Simulation summary

Within DFT (r2SCAN), the recoil ejection of MoN from the surface of initially clean Mo(100) with 15.2 N atoms added per nm² (kick along the outward normal to the group MoN as a whole with ligands that it shared with its neighbours, which has 8 Mo-Mo, 3 Mo-N and 2 N-Mo bonds to the surface and whose Mo lies 1.07 Å below the highest atom, 0.79 nm² cell at 0 K) is found to have a pre-kick average length of its Mo-Mo surface bonds of 3.35 Å, a pre-kick mean Mo-N bond length to the surface of 2.00 Å, a pre-kick mean N-Mo bond length to the surface of 2.15 Å, a r(Mo–N) within the group, before the kick of 1.88 Å, an initial net Bader charge of the group of 0.49 e and a net atomic charge from Bader analysis of the Mo atom about to be kicked of 1.66 e.